Calculated properties

According to r2SCAN meta-GGA, Rh₇Ca₄P₆ (space group Im3̄m) has an interband ε2 (0.5 eV) of 32, an interband ε2 (0.75 eV) of 39, an interband ε2 (1 eV) of 33, an interband ε2 (1.25 eV) of 28, an interband ε2 (1.5 eV) of 28 and an interband ε2 (2 eV) of 23. According to r2SCAN meta-GGA, NpSbS (space group P4/nmm) has a volume of 24.9 Å³ per atom.